Crystal	Case	Theory	Remark	Log10 of the rate constant in s⁻¹ (once the molecule is beside the bond, 400 °C)	Log10 of the rate constant in s⁻¹ (once the molecule is beside the bond, 900 °C)
amorphous phase of La2Hf2O7	reaction La-O + NH3 → La-NH2 + H-O of one molecule with one La-O bond, at one typical 2.55 Å bond of the attacked LaO8 unit, leaving-group O attached to 1 Hf and 3 La, its other bonds at 101°, 111° and 115° to this one	transition-state theory on r²SCAN+rVV10	not checked against measurements; a learned potential made the glass; other bonds change too; the search is unsure in glasses with a metal; the attacked bond doesn't fully break; a higher saddle may lie on the way; no tunnelling or back reaction	12.7	12.9